* Pt5AlGe [P4/mmm]: r2SCAN+SOC theoretical band gap 0.0 eV
* AuZn5 [No. 38]: r²SCAN reflectance at 589 nm 69.36 %, refractive index at 589 nm 3.543, extinction coefficient at 589 nm 5.061, extinction coefficient at 193 nm 1.754